Calculated properties

B3LYP gives Ba2SrCaTe4 [P2/m] (remark: doubtful: it includes the strain energy of another functional's geometry) an energy of mixing from BaSrTe2 and BaCaTe2 in the R-3m structure of 4.732 meV/atom.